DFT results

formula, space group, functional, net spin moment [μB/atom], observed
monoclinic Sc31AgSe32S16, "C2/m, #12", r2SCANh, 0.00, -
LuTa2C3, Immm, DFT (r2SCAN), 0.00, -
Ca3Al2Hf2SiO12, I41/acd, DFT (r2SCAN), 0.00, -
double perovskite La2LiSbO6, -, hybrid DFT (HSE06), 0.00, -
tetragonal Pt2Mg2Sr, "I4/mmm, #139", DFT (r2SCAN), 0.00, -
orthorhombic Nb2NaO4, "Pmmn, #59", DFT (r2SCAN), 0.00, -
cubic Sr3Te2Br2, "I213, #199", r2SCAN+rVV10, 0.00, -
Na4Ag4GaAl7O16, P1, hybrid DFT (HSE06), 0.00, -
orthorhombic ZnO, "Immm, #71", hybrid DFT (HSE06), 0.00, "ZnO (P63mc): saturation moment per atom 0.0045 μB (298 K, defect-induced, 480 nm sputtered oxygen-tuned film; thicker films diamagnetic, SQUID magnetometry)"
rhombohedral Hf2MgCaN4, "R-3m, #166", DFT (r2SCAN), 0.00, -
rhombohedral Al3CdSb3Se, "R3m, #160", DFT (r2SCAN), 0.00, -
Tl3Nb2Se4, R-3m, r2SCAN+rVV10, 0.00, -
hexagonal Sn, "P6222, #180", r2SCAN+rVV10, 0.00, -
triclinic Si18S35, "P1, #1", r2SCAN+rVV10, 0.00, -
monoclinic In5Rh6Li, "P2/m, #10", DFT (r2SCAN), 0.00, -
BaIrO3, Pnma, DFT (r2SCAN), 0.00, "BaIrO3 (9R, C2/m): saturation moment per atom 0.006 μB (single crystal, weak ferromagnetism, approximate, below Tc)"